Calculated properties

Crystal & Symmetry & Case & Theory & Remark & Electron work function [eV] \\
\hline
GaSe3Y & P3m1 & two-dimensional (2D) nanosheet, 1 layer thick & DFT (LDA) & doubtful & 6.65 \\